Computed values

crystal & space group & method & net spin moment [μB per atom] \\
\hline
Sr3Te2S & P-3m1 & r2SCAN+rVV10 & 0.00 \\
NbMnFe2Sn8 & P422 & r2SCAN+rVV10 & 0.59 \\